First-principles data

## added Rh atom in a-SiCN:H (H content 39 at.%), charge +3, mean over cells' lowest sites
r²SCAN results
remark: this method missed its lab check; the glass is a bond-switching model
minimum interatomic distance to Rh: 1.57 Å